Simulation summary

Crystal; Theory; Remark; Barrier to pass through the sheet from its deepest site [eV]
one Sc atom on free-standing monolayer 1T-PtS2 with one S vacancy in the upper face; r2SCAN+rVV10; "not checked against measurements; at its deepest site the atom has taken the place of one Pt, which it pushed off; a lower state that displaces an atom of the sheet isn't counted"; 2.00